Q: What does r2SCAN (on a learned potential's structures, which DFT didn't relax again where its forces were small, with any size correction from that potential's own relaxations) give for Y₃Bi₅O₁₂ in No. 217 (ion: O, by: vacancy, directions: 3)?
A: The 3D percolation barrier for vacancy-mediated O migration is 1.07 eV.

Q: What does r2SCAN+U (on a learned potential's structures, which DFT didn't relax again where its forces were small, with any size correction from that potential's own relaxations) give for Ho₂Ti₂O₇ pyrochlore (ion: O, by: vacancy, directions: 3)?
A: The 3D percolation barrier for vacancy-mediated O migration is 0.35 eV.